Calculated properties

crystal, system, functional, remark, mean initial-state O 1s binding-energy shift (relative to the same atoms without the defect) [eV]
a-InGaZnO4, "10 O atoms (those within 4 Å of the defect) at an O vacancy (charge 0; the missing O was bonded to 1 Ga and 2 Zn; nearest metals Ga at 1.5 Å, Zn at 1.5 Å, Zn at 2.2 Å, Ga at 3.2 Å and Ga at 3.6 Å)", r²SCAN, not checked against measurements; a learned potential made the glass, 0.07